According to r²SCAN+rVV10, BaYTl2 (P4/mmm) has a density ρ of 8.36 g/cm3, a formation energy with respect to competing phases of 12 meV per atom, an E_coh of 3.34 eV/atom and a density of states at the Fermi energy of 0.62 per eV per atom.
At the r2SCAN level, K2TiS3 (C2/c) shows a density ρ of 2.32 g/cm3, a formation energy with respect to competing phases of -34 meV per atom and an E_coh of 4.13 eV/atom.
According to r2SCAN, AuAsSe (Pnma) has a density ρ of 7.75 g/cm3, a formation energy with respect to competing phases of 153 meV per atom, an E_coh of 2.92 eV/atom and a density of states at the Fermi energy of 0.18 per eV per atom.
At the r²SCAN+rVV10 level, HfZr2N (Cmc21) shows a density ρ of 8.77 g/cm3, a formation energy with respect to competing phases of 17 meV per atom, an E_coh of 6.93 eV/atom and a density of states at the Fermi energy of 0.61 per eV per atom.
At the r2SCAN level, Pt7Sn (Fm-3m) shows a density ρ of 19.50 g/cm3, a formation energy with respect to competing phases of 10 meV per atom, an E_coh of 5.56 eV/atom and a density of states at the Fermi energy of 1.17 per eV per atom.
According to r2SCAN, Zr6FeSn2 (P-62m) has a density ρ of 7.19 g/cm3, a formation energy with respect to competing phases of 25 meV per atom, an E_coh of 5.42 eV/atom and a density of states at the Fermi energy of 0.96 per eV per atom.
At the r2SCAN level, LaAgF4 (P-6) shows a density ρ of 6.12 g/cm3, a formation energy with respect to competing phases of 17 meV per atom and an E_coh of 5.09 eV/atom.
At the r2SCAN level, HfTaC2 (R-3m) shows a density ρ of 13.58 g/cm3, a formation energy with respect to competing phases of -15 meV per atom, an E_coh of 8.32 eV/atom and a density of states at the Fermi energy of 0.27 per eV per atom. In the lab, Ta0.5Hf0.5C (alloy, rock salt, Fm-3m) shows a density of 13.6 g/cm³ (X-ray diffraction).
According to r2SCAN, Mg2ZnBN3 (P63/mmc) has a density ρ of 3.27 g/cm3, a formation energy with respect to competing phases of 12 meV per atom and an E_coh of 4.50 eV/atom.
According to r2SCAN, Nb16Cl (P4/mmm) (non-spin-polarized) has a density ρ of 8.16 g/cm3, an E_coh of 6.07 eV/atom and a density of states at the Fermi energy of 1.021 per eV per atom.
According to r²SCAN+rVV10, GdHBrF (R-3m) has a density ρ of 6.32 g/cm3, a formation energy with respect to competing phases of 38 meV per atom and an E_coh of 4.69 eV/atom.
According to r²SCAN+rVV10, Mg3Si2Se6 (P-31c) has a density ρ of 4.01 g/cm3, a formation energy with respect to competing phases of 3 meV per atom and an E_coh of 3.88 eV/atom.
At the PBEsol level, Nb5Si3 (P63/mcm) shows a density ρ of 7.15 g/cm3, a formation energy with respect to competing phases of 92 meV per atom and a density of states at the Fermi energy of 0.60 per eV per atom. Measurements on it find a density of 7.05 g/cm³ (hexagonal, stabilized by carbon, nitrogen and boron).
At the r2SCAN level, Sc3PtSi3 (Pnma) shows a density ρ of 5.71 g/cm3, a formation energy with respect to competing phases of -8 meV per atom, an E_coh of 5.59 eV/atom and a density of states at the Fermi energy of 0.54 per eV per atom.
According to r2SCAN, Hg4BeSe5 (I-4) has a density ρ of 7.59 g/cm3, a formation energy with respect to competing phases of 25 meV per atom and an E_coh of 2.20 eV/atom.
According to r²SCAN+rVV10, Gd2Rh2Pb (Immm) has a density ρ of 11.10 g/cm3, a formation energy with respect to competing phases of 41 meV per atom, an E_coh of 5.37 eV/atom and a density of states at the Fermi energy of 0.71 per eV per atom.
According to optB88-vdW, 1T-HfTe2 has a density ρ of 7.76 g/cm3, a formation energy with respect to competing phases of -109 meV per atom and a density of states at the Fermi energy of 0.25 per eV per atom.
At the r2SCAN level, GdNiGa2 (Cmmm) shows a density ρ of 8.15 g/cm3, a formation energy with respect to competing phases of -32 meV per atom, an E_coh of 4.26 eV/atom and a density of states at the Fermi energy of 0.46 per eV per atom.
According to r²SCAN+U+rVV10, LiMg3VO5 (Cm) has a density ρ of 3.86 g/cm3 and a formation energy with respect to competing phases of 15 meV per atom.
According to r2SCAN, TiTa2Mo (F-43m) has a density ρ of 12.39 g/cm3, a formation energy with respect to competing phases of 127 meV per atom, an E_coh of 6.51 eV/atom and a density of states at the Fermi energy of 1.48 per eV per atom.
At the r2SCAN level, FeB2 (Pnma) shows a density ρ of 6.06 g/cm3, a formation energy with respect to competing phases of 40 meV per atom and an E_coh of 5.82 eV/atom.
At the r2SCAN level, CaAg2Cd9 (I4_1/amd) shows a density ρ of 8.00 g/cm3, a formation energy with respect to competing phases of 11 meV per atom, an E_coh of 1.60 eV/atom and a density of states at the Fermi energy of 0.37 per eV per atom.
At the r²SCAN+D4 level, YAsTe (Pnma) shows a density ρ of 6.41 g/cm3 and a formation energy with respect to competing phases of -34 meV per atom.
According to r²SCAN+rVV10, YCuIn2 (I4/mmm) has a density ρ of 7.54 g/cm3, a formation energy with respect to competing phases of 22 meV per atom, an E_coh of 3.90 eV/atom and a density of states at the Fermi energy of 0.27 per eV per atom.